Formula  Space group  Case  Method  Maximum first-shell bond length around tungsten [Å]  Strain along the (001) plane normal [%]
orthorhombic W₂Nb₃  Fmmm  biaxially strained by +1% in the (001) plane  PBEsol  3.236  -1.133